{"compound": "ordered Ga₀.₅Al₀.₅As₀.₅Sb₀.₅", "space_group": "#25", "system": "point defect Cd_Ga, 1 in 8", "method": "PBE+D3", "remark": "doubtful: it includes the strain energy of another functional's geometry", "substitution energy [eV]": 0.74}